First-principles data

r2SCAN ΔSCF on r2SCAN+rVV10 geometries gives a surface Al atom (bonded to 3 O, and to F of the adsorbate; 0.3 Å above the adsorbate-free surface's top heavy atom; one of 3 alike) beside intact adsorbed TaF5 on clean (0001)-oriented α-Al2O3 surface (adsorbate coverage of 0.73 per nm²) (remark: its lab check passed, but had no case like this; its calibration, in a metal, may not carry over) a core-level Al 2p3/2 binding energy (from the vacuum level of the adsorbate-free surface, calibrated to one measured line) of 79.29 eV.

ωB97M-V//r2SCAN+rVV10 gives the reaction Sn* + 4 F* + 3 Zn(C2H5)2(g) → Sn vacancy + SnF(C2H5)3(g) + 3 ZnF(C2H5)(g) at a top Sn atom (originally bonded to 5 O and 1 F) on fluorinated rutile SnO2(110), with 9.3 F per nm² (1.29 nm² cell) (remark: r2SCAN+rVV10 missed its lab check on which materials etch; sensitive to the slab's thickness) an overall reaction energy per atom removed of 4.16 eV.

r2SCAN+rVV10 gives the band of the bend of GeH bonded to B, Ge and two Si (mixed with the Ge-B stretch of BH2 bonded to two Ge; 2 modes per cell) at the reacting site after the step BH3(g) + H* → BH2* + H2(g) (at a surface Ge atom next to Ge) on (2×1) phase of H-covered Si(001) (lateral cell size 2.4 nm²) (remark: not checked against measurements; the product may have lower forms) an infrared intensity (per cell, field normal to the surface) of 0.7 km/mol.

HSE06 predicts that Zr on Hf's site next to Zr on Hf's site in monoclinic HfO2 (space group P21/c) (charge -1, spin 1/2, about C1 symmetry, nucleus: Zr with 7 O at 2.10 to 2.27 Å, part of the defect, 3.29 Å from the atom with the most spin) (remark: not checked against measurements) has a quadrupole coupling eQVzz/h of ⁹¹Zr of -17.2 MHz and a field-gradient asymmetry η of 0.86.

rev-vdW-DF2//r2SCAN+rVV10 gives the removal of one surface atom as Ru(g) on S adsorbed on clean Ru(10-10), coverage 17.4 nm⁻² (lateral cell area of 0.92 nm²) (remark: not checked against measurements; a rebuilt layer, which a real surface needn't reach; an upper bound; r2SCAN+rVV10's magnetism here may be an artefact) a removal energy (at the easiest site found, with any ligands taken from the surface) of 7.41 eV.

harmonic transition-state theory on optB88-vdW//rev-vdW-DF2 predicts that the reaction MoO(Cp)* → Mo(Cp)* + O* on Mo(321) (remark: the same calculation in rev-vdW-DF2 missed its lab check on barriers; an adsorbate's ring lies on the surface, and has nearly left its metal) has a log10 of the forward rate constant in s⁻¹ (200 °C) of 7.9, a log10 of the forward rate constant in s⁻¹ (300 °C) of 8.8 and a log10 of the forward rate constant in s⁻¹ (400 °C) of 9.4.

DD-RSH-CAM predicts that Sc on Ga's site in zinc-blende GaSb (space group F-43m) has an only stable charge of 0.00 e.

r2SCAN+rVV10 gives the reaction GaCl3(g) → GaCl2* + Cl* (dissociative adsorption; GaCl2 goes to the As atom and Cl to the Al atom) at two bonded surface atoms (bare Al and bare As) on clean AlAs(110) (1.36 nm² cell) (remark: the saddle may be that of another motion) a change in the cell's outward dipole (at the transition state, from the surface before the step) of -0.13 e Å.

HSE06 predicts that Ru at the Al position in 2H-aluminum nitride (charge -2, spin 3/2, about C3v symmetry, nucleus: Ru with 4 N at 2.16 to 2.21 Å, part of the defect and with the most spin) (remark: transition-metal guests' couplings missed their lab check; the orbital term is left out, and may be large) has an isotropic ¹⁰¹Ru hyperfine coupling a of 49.6 MHz and an axial ¹⁰¹Ru hyperfine coupling b (A∥ = a + 2b) of -2.85 MHz.

HSE06-D3(BJ)//r2SCAN+rVV10 with a CCSD(T) cluster correction gives the reaction N-SiBr3* + NH3 → N-SiBr2(NH2)* + HBr (co-reactant's ligand exchange; following N-H* + SiBr4 → N-SiBr3* + HBr; the grafted Si is bonded to one NH of the surface) on (0001) face of β-Si3N4 bearing 6.0 NH2 and 6.0 NH per 100 Å² (periodic cell with a 1.50 nm² cross section) (remark: r2SCAN+rVV10 missed its lab check on barriers) an activation barrier (from the adsorbed state) of 0.54 eV, a transition-state energy (relative to the separated reactants) of 0.21 eV, a reverse barrier (from an intermediate) of 0.38 eV and an overall barrier (largest rise from any state to a later one, desorption included) of 0.60 eV.

BEEF-vdW on rev-vdW-DF2 geometries gives an ordered monolayer of the phosphonic acid C11H25O4P (R-PO(OH)2 → RPO3H* + H*, R = 11-hydroxyundecyl, H* on a surface anion) on bare monoclinic ZrO2(-111) (remark: not checked against measurements; a small difference, which magnifies errors; at one density or more, a proton has passed between the heads, so the equation gives their average form; at one density or more, protons moved, so the layer isn't quite the equation's product) a reaction energy per added molecule (on going from 2.25 to 4.51 per nm², negative if favourable) of -1.7 eV.

HSE06 predicts that a C vacancy near the interface of nitrided SiO2 on the polar faces of 4H-SiC (1.3 Å into the 4H-SiC from interface 1, the Si face, (0001), of 4H-SiC against nitrided SiO2, at a site bonded to 4 Si, Fermi level at the VBM of 4H-SiC, against graphite) (remark: one site in one model; not checked against measurements) has a formation energy (charge 0) of 4.12 eV, a formation energy (charge -1) of 6.93 eV and a formation energy (charge -2) of 10.05 eV.